crystal  case  method  remark  result
free pair of neutral antimony and iodine atoms  lowest electronic state found, head-on collision, by centre-of-mass energy  scalar-relativistic Hartree-Fock  not checked against measurements  distance of closest approach (at 1 eV) 2.241 Å; distance of closest approach (at 3 eV) 2.119 Å; distance of closest approach (at 10 eV) 1.890 Å; distance of closest approach (at 30 eV) 1.619 Å; distance of closest approach (at 100 eV) 1.291 Å; distance of closest approach (at 300 eV) 1.018 Å
free pair of neutral phosphorus and manganese atoms  lowest electronic state found, head-on collision, by centre-of-mass energy  scalar-relativistic r2SCAN  not checked against measurements  distance of closest approach (at 1 eV) 1.642 Å; distance of closest approach (at 3 eV) 1.552 Å; distance of closest approach (at 10 eV) 1.376 Å; distance of closest approach (at 30 eV) 1.151 Å; distance of closest approach (at 100 eV) 0.897 Å; distance of closest approach (at 300 eV) 0.684 Å
free pair of neutral sodium and lutetium atoms  lowest electronic state found, head-on collision, by centre-of-mass energy  scalar-relativistic Hartree-Fock  not checked against measurements  distance of closest approach (at 1000 eV) 0.520 Å; distance of closest approach (at 3000 eV) 0.3571 Å
free pair of neutral vanadium and osmium atoms  lowest electronic state found, head-on collision, by centre-of-mass energy  scalar-relativistic ωB97M-V  not checked against measurements; lacks spin-orbit coupling, which matters here  distance of closest approach (at 1 eV) 1.583 Å; distance of closest approach (at 3 eV) 1.526 Å; distance of closest approach (at 10 eV) 1.407 Å; distance of closest approach (at 30 eV) 1.251 Å; distance of closest approach (at 100 eV) 1.043 Å